DFT results

## SrNiGa<sub>6</sub> (P4/mmm)
WC results
density of states within about 0.2 eV of the Fermi level: 0.283 states/eV per atom

## B2 RhAl (Pm-3m)
HSEsol results
density of states within about 0.2 eV of the Fermi level: 0.169 states/eV per atom
mean Fermi velocity: 8.351 10⁵ m/s